r2SCAN meta-GGA run on AuCuGa2O4 (#187), T = 300 K finished: grain-interior phonon thermal conductivity parallel to a at 100 nm grain size = 12 W/mK, single-grain lattice thermal conductivity κ_l (b axis, 100 nm grain) = 12 W/mK, c-axis lattice thermal conductivity of a single 100 nm grain = 8.3 W/mK